DFT results

[DFT (r2SCAN)] Ti at the Σ13 symmetric tilt grain boundary of hcp Ru with boundary plane (31-40) and tilt axis [0001], 1 solute atom per 0.83 nm² (remark: only its sign was checked against measurements; the host has moments that may be an artifact): Rice-Wang change in the work of separation per solute atom (negative if embrittling) (solute left where the cleavage finds it) = 0.17 eV, change in the work of separation per area (solute left where the cleavage finds it) = 0.03 J/m²
[DFT (r2SCAN)] amorphous oxide with a metal composition of In:Ga:Zn = 2:1:2, O atom (bonded to 2 In and 1 Zn; 3.16 Å from the defect) at an O vacancy holding one H (charge +1; as H on metal; the missing O was bonded to 3 In and 1 Zn; nearest metals Zn at 1.8 Å, In at 2.2 Å, In at 2.4 Å, In at 2.6 Å and In at 3.2 Å) (remark: not checked against measurements; a learned potential made the glass; without the cell's charged background, about 0.2 eV higher per unit of positive charge; with the core hole its sign may differ): initial-state O 1s binding-energy shift (relative to its element's mean in the defect-free film) = -0.48 eV, initial-state O 1s binding-energy shift (relative to the same atom without the defect) = 0.01 eV
[scalar-relativistic r2SCAN] isolated neutral Co–Te atom pair, most stable electronic state found: highest occupied orbital energy (0.7 Å apart) = -5.82 eV, highest occupied orbital energy (0.8 Å apart) = -6.07 eV, highest occupied orbital energy (0.9 Å apart) = -6.13 eV, highest occupied orbital energy (1 Å apart) = -5.59 eV, highest occupied orbital energy (1.1 Å apart) = -4.89 eV, highest occupied orbital energy (1.2 Å apart) = -4.82 eV
[HSE06//r2SCAN+rVV10] otherwise bare Y₂O₃(111) slab in the bixbyite structure carrying 3.1 adsorbed HF per nm², surface unit cell of 1.94 nm²: highest occupied level of the slab's upper half (relative to vacuum) = -6.24 eV, lowest unoccupied level of the slab's upper half (relative to vacuum) = -1.21 eV
[PBEsol ΔSCF on HSE06 geometries] Al2O3 on Al0.25Ga0.75N(0001), O atom (bonded to 3 Al at 1.78 to 1.93 Å; 3.0 Å from the defect's centre; 5.3 Å into the amorphous Al2O3 from the interface at the Ga face (0001) of Al0.25Ga0.75N) at an O vacancy (charge +1; spin moment 1 μB; 4.8 Å into the amorphous Al2O3 from the interface at the Ga face (0001) of Al0.25Ga0.75N) in a stack (remark: atoms' shifts narrowly missed their lab check; one small model of the interface; the glass has partly ordered; atoms move off their sites): initial-state part of the O 1s shift (relative to the same atom without the defect) = 0.32 eV, final-state (screening) part of the O 1s shift (relative to the same atom without the defect) = -0.12 eV
[transition-state theory on ωB97M(2)//PBE0-D3(BJ)] gas-phase reaction Ti(tBu)Cl3 → TiHCl3 + Me2C=CH2 (remark: not checked against measurements): log10 of the high-pressure rate constant in s⁻¹ (200 °C) = -2.5, log10 of the high-pressure rate constant in s⁻¹ (300 °C) = 0.3, log10 of the high-pressure rate constant in s⁻¹ (400 °C) = 2.3
[ωB97M-V without VV10//ωB97X-D3(BJ)] gaseous Ir(hfac)(CO), name: carbonyl(hexafluoroacetylacetonato)iridium: dipole moment = 1.18 D
[DD-PBE0] interstitial H in a non-crystalline In-Ga-Zn mixed oxide (In:Ga:Zn = 10:1:1 by moles of metal) (remark: a learned potential made the glass; the activation energy is too high, to judge by measurements): standard deviation over samples of the long-range migration barrier from the deepest site (charge +1) = 0.15 eV
[TASK] an N vacancy near the interface of SiO2 on GaN(1-100), 0.6 Å into the GaN from interface 2, at a site bonded to 3 Ga + 1 Si (remark: one site in one model; a metastable level in HSE06; the defect moves or rebonds away from this site; includes a wider rearrangement of the stack; not converged with the cell's size; the same calculation in HSE06 missed its lab check): transition level above valence band of GaN (+3/+2) = 1.25 eV, transition level above valence band of GaN (+2/+1) = 0.96 eV
[HSE06+rVV10 on r2SCAN+rVV10 geometries] one Y atom on free-standing monolayer 1H-WS2 with a vacancy of one W and three of its S neighbours (cut from the upper face) (remark: the same calculation in r2SCAN+rVV10 missed its lab check): binding energy (at its deepest site, against the free atom, positive if bound) = 7.02 eV, energy relative to the free atom (at the transition state for passing through) = -6.26 eV, energy relative to an adatom on the pristine sheet (at its deepest site) = -5.18 eV, energy relative to an adatom on the pristine sheet (at the transition state for passing through) = -4.42 eV
[optB88-vdW//r2SCAN+rVV10] wurtzite CoO(0001) with 5.7 bridging OH per nm² (a model of cobalt's native oxide), reaction O-H* + HfCl4 → O-HfCl3* + HCl, 1.40 nm² cell (remark: r2SCAN+rVV10 missed its lab check on barriers; includes a rearrangement of the surface; other bonds change too; the products lie above the transition state; the saddle covers only an earlier part of the step; the saddle covers only part of the step; this method nearly closes the oxide's gap): activation barrier (from the adsorbed state) = 0.63 eV
[rev-vdW-DF2] Si(001)-2×1 surface without adsorbates, band of the Si-H stretch of SiH bonded to Ge and two Si (one mode per cell) at the reacting site after the step SiH2Cl2(g) → SiHCl2* + H* (at the two atoms of one dimer (bare Si and bare Ge)), 2.4 nm² supercell (remark: the product may have lower forms): mean length of the stretching bonds = 1.505 Å
[r2SCAN+rVV10//rev-vdW-DF2] the reaction CH2* → CH* + H* on Si-terminated NiSi2(111) (remark: not checked against measurements): reaction energy (each species adsorbed separately) = 0.57 eV
[RPBE//r2SCAN+rVV10] β-ZrF₄(100) carrying one extra ZrF₄ formula unit, reaction Zr* + 4 F* + 4 Al(CH3)3(g) → Zr(CH3)4(g) + 4 AlF(CH3)2(g) at the added Zr atom (originally bonded to 6 F), surface unit cell of 1.54 nm² (remark: r2SCAN+rVV10 missed its lab check on which materials etch): overall reaction energy per atom removed = 1.33 eV
[r2SCAN molecular dynamics] bare W(100), one impact of a neutral 15 eV He atom, incident along the normal, on a line that passes 0.70 Å from W at the top and 1.64 Å from W 1.5 Å below the top, slab at 0 K, at the moment of the greatest force on the projectile (remark: one trajectory, not a mean): force on the projectile = 45.6 eV/Å, distance from the projectile to the nearest W atom = 1.18 Å, depth of the projectile (below the host's highest atom, negative above it) = -0.89 Å, kinetic energy of the projectile = 5.05 eV
[transition-state theory on HSE06-D3(BJ)//r2SCAN+rVV10] stepped Si(001)-(2×1) with rebonded SB steps, H-terminated except at the reaction site, reaction CH3* + H* → CH4(g) (recombinative desorption) at the two atoms of the upper terrace's last dimer (Si-CH3 and Ge-H), surface cell area 4.73 nm² (remark: r2SCAN+rVV10 missed its lab check on barriers): log10 of the rate constant of crossing the barrier in s⁻¹ (400 °C) = -5.0, log10 of the rate constant of crossing the barrier in s⁻¹ (600 °C) = -0.8, log10 of the rate constant of crossing the barrier in s⁻¹ (800 °C) = 1.9, log10 of the rate constant of crossing the barrier in s⁻¹ (1000 °C) = 3.8
[r2SCAN+rVV10 on rescaled rev-vdW-DF2 geometries] interstitial Cl atom beneath the Al₃Ta(110) surface with Al termination, 1.4 Cl atoms/nm², lowest-energy site 2.15–5 Å below the surface (remark: the same calculation in rev-vdW-DF2 missed its lab check on pure metals; metastable, as a structure with a displaced host atom lies over 1 eV lower): absorption energy (Cl taken from gaseous HCl minus ½ H2, negative if exothermic) = 5.85 eV, energy relative to Cl on the surface = 7.47 eV
[LAK on r2SCAN geometries] amorphous oxide with a metal composition of In:Ga:Zn = 3:1:1, hydroxyl's O at interstitial H (charge +1) (remark: such values missed their lab check; a learned potential made the glass; some sites include a lasting rearrangement of the glass): size of the quadrupole coupling C_Q of ¹⁷O (mean over 16 sites) = 5.79 MHz, size of the quadrupole coupling C_Q of ¹⁷O (lowest of 16 sites) = 3.93 MHz, size of the quadrupole coupling C_Q of ¹⁷O (highest of 16 sites) = 7.31 MHz, scatter (1σ) of the size of the quadrupole coupling C_Q of ¹⁷O (over 16 sites) = 0.99 MHz
[hybrid DFT (HSE06)] 4H-SiC, B-O pair (B_Si–O_C), 4H polytype, charge 0, spin 1/2, on the hexagonal site of C and the quasi-cubic site of Si, about Cs symmetry, nucleus: O with 3 Si at 1.83 to 1.85 Å, part of the defect, 2.79 Å from the atom with the most spin: isotropic ¹⁷O hyperfine coupling a = -92.8 MHz, axial ¹⁷O hyperfine coupling b (A∥ = a + 2b) = -1.28 MHz, quadrupole coupling eQVzz/h of ¹⁷O = 6.54 MHz, field-gradient asymmetry η = 0.06, net spin on the atom (in its Voronoi cell) = 0.028 electrons, net s spin on the atom (in its PAW sphere) = 0.009 electrons
[DFT (r2SCAN)] W substituting for Sc at the Σ5 (210)[001] symmetric tilt grain boundary in L1_2-Al₃Sc, solute on the most highly compressed Sc site, 1.12 nm² of boundary per solute atom (remark: not checked against measurements): segregation energy from a substitutional site in bulk Al3Sc (negative if bound) = -0.43 eV
[r2SCAN+rVV10] densified amorphous SiO2, one CO2 molecule, at one cell's bottleneck, in a ring of 9 Si and 9 O atoms, centred 1.87 Å from the nearest atom of the undisturbed glass, closest contact O to O 2.25 Å (remark: not checked against measurements; the glass is a bond-switching model): barrier to permeation (highest point of the easiest path through the glass, relative to the free gas) = 2.47 eV, barrier to diffusion (highest point of the easiest path through the glass, relative to the lowest site) = 2.27 eV, zero-point correction to the barrier to permeation = 0.06 eV
[rev-vdW-DF2//r2SCAN+rVV10] ScF₃(100) at its fivefold site, reaction ScI2* + F* + HI(g) → ScI3* + HF(g) at a top Sc atom (originally bonded to 5 F), surface unit cell of 1.62 nm² (remark: not checked against measurements; a state may be metastable): reaction energy of the ligand's uptake = 1.28 eV
[r2SCAN+rVV10] AlN (wurtzite), Zn content 16.7% and Zr content 16.7% of cation sites, (0001) film, +1% biaxial strain, one Al₃₂Zn₈Zr₈N₄₈ SQS, single-domain (remark: not checked against measurements): elastic constant C11 = 304 GPa, elastic constant C12 = 135 GPa, elastic constant C13 = 121 GPa, elastic constant C33 = 243 GPa, elastic constant C44 = 98 GPa
[DFT (r2SCAN)] HfO₂ (Pca2₁), Si-Si pair (Si_Hf–Si_Hf), most stable geometry for each charge state (remark: not checked against measurements): lowest principal value of the elastic dipole (positive if it expands the crystal) (charge -2, Fermi level at the valence band top) = 10.8 eV, middle principal value of the elastic dipole (positive if it expands the crystal) (charge -2, Fermi level at the valence band top) = 14.9 eV, highest principal value of the elastic dipole (positive if it expands the crystal) (charge -2, Fermi level at the valence band top) = 16.1 eV